DFT results

compound & space group & case & method & remark & ionization energy [eV] \\
\hline
aluminum indium gallium selenide Al4InGaSe6 & - & ultrathin sheet & HSE03 & doubtful & 6.34 \\
ordered K0.5Na0.5H & P4/mmm & (110) facet, 10.3 Å thin film & optB88-vdW & - & 3.86 \\
ScZn2Te3H & P-6m2 & (11-20) facet, 5.8 Å thin film & PBEsol & - & 5.16 \\
cadmium chloride (CdCl2) & R-3m & ultrathin sheet, 4 layers thick & LDA & - & 8.00 \\
Si2CGe & P3m1 & (11-20) surface, 6.8 Å film & PBE & - & 4.38 \\
GeBiSbSe4 & R3m & ultrathin sheet, 1L & rev-vdW-DF2 & doubtful & 5.88 \\
ordered Zr0.5Ti0.5O2 & Pmma & (100) facet, 3.9 Å thin film & r2SCAN0 & - & 8.85 \\
NaLaTi2O6 & I-42m & (100) surface, 10.9 Å film & PBE & - & 6.28 \\